DFT results

Formula, Space group, Case, Theory, Result
tetragonal Ru-Ni-Al compound RuNiAl3, "I4mm, No. 107", -, DFT-PBE, cell parameter a 3.086 angstrom; cell parameter along the c axis 14.05 angstrom
trigonal Cr5I4P4, "P3m1, No. 156", "bromine dopant on an iodine site (Br(I)) (3-fold site), substitution level 1/8", DFT-PBEsol, cell parameter a 7.246 angstrom; cell parameter along the c axis 5.913 angstrom; average distance from the dopant site to its 3 nearest neighbors 2.588 angstrom; relative change in volume per atom -0.285 %
C, -, "fluorine substitutional (F(C)) in a sheet, substitution level 1/32", DFT-PBE, cell parameter a 2.430 angstrom; thickness between the outermost atoms 2.026 angstrom; relative variation of the area per atom -2.134 %
rhombohedral scandium bismuth aluminum oxide (ScBi2AlO6), "R-3, No. 148", "tin dopant on a bismuth site (Sn(Bi)), substitution level 1/8", DFT-PBEsol, cell parameter a 5.609 angstrom; cell parameter along the c axis 13.24 angstrom; average distance from the dopant site to its 6 nearest neighbors 2.302 angstrom; relative change in volume per atom -0.450 %